Calculated properties

hybrid DFT (HSE06) gives In4Br3Cl (Cm) a calculated band-gap energy of 1.84 eV. DFT (PBEsol) gives Rb2ZrBr6 (Fm-3m, no. 225) a calculated band-gap energy of 2.63 eV. sX-LDA gives Cs2NiF5 (P4/mmm, no. 123) a calculated band-gap energy of 3.43 eV. HISS+SOC predicts that Sr2Se3 (I41md, no. 109) has a calculated band-gap energy of 1.65 eV. HISS gives LaZnSi (P4/nmm, no. 129) a calculated band-gap energy of 0.00 eV. DFT (LDA) gives In5GaP6 (C222, no. 21) a calculated band-gap energy of 0.45 eV. HSEsol gives CoCu2In (P4/mmm, no. 123) a calculated band-gap energy of 0.00 eV. r2SCAN0 predicts that 8H-silicon carbide (P63mc, no. 186) has a calculated band-gap energy of 3.61 eV. In experiments on it, the band gap is 2.86 eV (8H, indirect, exciton gap). DFT (PBEsol) predicts that V3Fe (Pm-3n, no. 223) (biaxial ε_∥ = -1.5%, (001) plane) has a calculated band-gap energy of 0.00 eV. hybrid DFT (HSE06) gives ordered W0.5Mo0.5Ru (I4/mmm, no. 139) a calculated band-gap energy of 0.00 eV. DFT (r2SCAN) gives LiSrZnF6 (P312, no. 149) (+1.5% biaxial strain parallel to (0001), zero out-of-plane strain) a calculated band-gap energy of 0.00 eV. HISS predicts that TiNi2Si2 (Fmmm, no. 69) has a calculated band-gap energy of 0.00 eV. DFT (r2SCAN) predicts that CuHg2InSe4 (I-4) has a calculated band-gap energy of 0.00 eV. PBEsol+DMFT gives CrMo3Ru2 (R-3m, no. 166) (biaxial ε_∥ = +1.2%, (11-20) plane) a calculated band-gap energy of 0.00 eV. DFT (r2SCAN) predicts that Bi4AsPSe3S (Cm, no. 8) has a calculated band-gap energy of 0.36 eV. hybrid DFT (HSE06) predicts that MgZrN2 (R-3m, no. 166) has a calculated band-gap energy of 2.08 eV. r2SCAN+rVV10 predicts that HfPt3S3Se5 (Pm, no. 6) has a calculated band-gap energy of 0.38 eV. hybrid DFT (HSE06) gives ScSbSe (I4/mmm, no. 139) a calculated band-gap energy of 0.00 eV. HSE06+D3 gives AuPS2 (Pm, no. 6) (biaxial ε_∥ = -1%, (100) plane) a calculated band-gap energy of 1.44 eV. HSE03 gives InGaAl2N4 (I-42m, no. 121) (biaxial ε_∥ = -1.2%, (001) plane) a calculated band-gap energy of 2.95 eV. HSE06+D3 gives beta-gallium(II) sulfide (P63/mmc, no. 194) (+2.25% shear, axes [1-100] and [11-20]) a calculated band-gap energy of 2.45 eV. As measured, unstrained GaS (P63/mmc) has a band gap of 2.5 eV. B3PW91 predicts that Al2B4N5Sb (R3, no. 146) (constrained to the Al2B4N5As lattice) has a calculated band-gap energy of 3.98 eV. PBEsol+SOC gives MnZn3N (P4/mmm) a calculated band-gap energy of 0.00 eV. rVV10 predicts that CaN2Cl2 (C2/m) (+0.8% biaxial strain in the (001) plane) has a calculated band-gap energy of 5.31 eV.